Calculated properties

Compound, Symmetry, Case, Method, Formation energy with Fermi level in mid gap [eV]
Ge3Si13, "P1, No. 1", "H_i defect, optimal growth conditions for forming the defect", r2SCAN with HSE06 band edges, 2.13